DFT results

## OBO* dissociation to BO* + O* at the (0001) surface of ruthenium
RPBE//rev-vdW-DF2 results
forward barrier Ea,fwd, referenced to the adsorbed reactant: 1.17 eV

## the reaction HCOOH* → HCO* + OH* on Mo(110)
RPBE//rev-vdW-DF2 results
forward barrier Ea,fwd, referenced to the adsorbed reactant: 0.21 eV
transition-state level on the energy profile, with the gas-phase reactant as zero: -0.46 eV